Q: What does DFT-r2SCAN give for Li₂Nb₄O₁₃Sr₃ (I4/mmm, #139)?
A: The calculated VBM–CBM gap is 0.00 eV.

Task: estimate the DFT-HSE06 result for MnOSbSm (P4/nmm, #129) (remark: 4f levels left out).
Answer: calculated VBM–CBM gap 1.01 eV

Task: estimate the r²SCAN+U result for CrO₃Rb₂ (P2₁/m, #11).
Answer: calculated minimum direct energy gap 1.71 eV and calculated electronic band gap Eg with SOC included 1.70 eV

Q: What does r²SCANh give for RhScTe (F-43m, #216)?
A: The V/N is 20.4 A^3/atom.